crystal & symmetry & functional & permittivity at 633 nm (ε1) & permittivity at 633 nm (ε2) \\
\hline
Pd$_6$PtAg & P4/mmm, No. 123 & r2SCAN meta-GGA & -15 & 19 \\
Sc$_3$Bi$_2$Se & C2/m, No. 12 & r2SCAN+rVV10 & 7.7 & 12 \\
Ca3Rh9Sn3Si2 & P-62m & r2SCAN meta-GGA & 1.1 & 19 \\
Pd6AuZn2 & P42/mnm & r2SCAN meta-GGA & -8.0 & 19 \\
LuTc$_4$Ge$_2$ & Cmmm, No. 65 & r2SCAN meta-GGA & 17 & 18 \\
RhIr2Pt & Pmm2 & r2SCAN meta-GGA & -31 & 32 \\
Y2SnSi & Amm2 & r2SCAN meta-GGA & 7.6 & 12 \\
LaMgZn$_2$Al & I$\bar{4}$m2, No. 119 & r2SCAN meta-GGA & -3.4 & 23 \\
Ti$_3$Mo$_2$Zn & Cmmm, No. 65 & r2SCAN meta-GGA & 3.8 & 26 \\
Mg$_2$InGa$_6$ & Immm, No. 71 & r2SCAN meta-GGA & -12 & 39 \\
SrAu5Zn2 & Immm & r2SCAN meta-GGA & -16 & 15 \\
Zr$_2$NiGa$_3$ & Cm, No. 8 & r2SCAN meta-GGA & 5.3 & 17 \\
Y$_{12}$Ni$_5$In & Immm, No. 71 & r2SCAN meta-GGA & -2.2 & 17 \\
Y$_2$CuAu$_3$Ge$_4$ & P$\bar{4}$m2, No. 115 & r2SCAN meta-GGA & 0.15 & 23 \\
Ca$_2$Cu$_{15}$Ga$_2$ & R$\bar{3}$m, No. 166 & r2SCAN meta-GGA & -13 & 12 \\
RhZn$_2$ & Cmcm, No. 63 & r2SCAN meta-GGA & -3.6 & 19 \\
Mg2Ir5B2As & P4/mbm & r2SCAN meta-GGA & 6.1 & 18 \\
CaNi$_2$Ge$_2$ & I4/mmm, No. 139 & r2SCAN meta-GGA & -1.7 & 8.4 \\
La$_3$Se$_2$S & I4/mmm, No. 139 & r2SCAN+rVV10 & -2.0 & 2.2 \\
Mg$_3$Rh$_3$CuGa$_2$ & P$\bar{6}$2m, No. 189 & r2SCAN meta-GGA & -2.7 & 14 \\
LaRhPt & Imma, No. 74 & r2SCAN meta-GGA & -7.3 & 25 \\
ordered CoIn$_{0.5}$Ga$_{0.5}$ & P4/mmm, No. 123 & r2SCAN meta-GGA & 0.86 & 16 \\
V$_6$RhSn & Pm$\bar{3}$, No. 200 & r2SCAN meta-GGA & -8.2 & 34 \\
Pd$_3$CuAu & C2/c, No. 15 & r2SCAN meta-GGA & -11 & 18 \\
CaPdAl$_3$ & Pnma, No. 62 & r2SCAN meta-GGA & -3.7 & 21 \\
La$_3$Ni$_4$As$_4$ & Immm, No. 71 & r2SCAN meta-GGA & 3.8 & 13 \\
WAl$_{14}$ & P4$_2$/mnm, No. 136 & r2SCAN meta-GGA & -23 & 45 \\
SrAg3In & Cm & r2SCAN meta-GGA & -15 & 14 \\
CrRh7 & Fm-3m & r2SCAN meta-GGA & -33 & 30 \\
Sc$_5$RhAg$_4$ & P4/mmm, No. 123 & r2SCAN meta-GGA & -2.6 & 6.8 \\
PdPt$_2$B & Pnma, No. 62 & r2SCAN meta-GGA & -5.5 & 20 \\
MnPt$_2$Zn & P4/mmm, No. 123 & r2SCAN meta-GGA & -4.5 & 21 \\